| Crystal | Symmetry | System | Theory | Calculated bandgap energy [eV] | observed |
|---|---|---|---|---|---|
| CaAu<sub>4</sub>Hg<sub>2</sub> | I4/mmm, #139 | - | HLE17 | 0.00 | - |
| C<sub>14</sub>H<sub>4</sub>S<sub>12</sub> | P-1, #2 | +1% uniaxial strain along [010] | HSE06+D3 | 2.14 | - |
| Rh<sub>5</sub>Cu<sub>4</sub> | I4/mmm, #139 | - | DFT (PBEsol) | 0.00 | - |
| BeTe | P4<sub>2</sub>/mnm, #136 | - | CAM-B3LYP | 5.40 | BeTe (F-43m): band gap = 2.8 eV |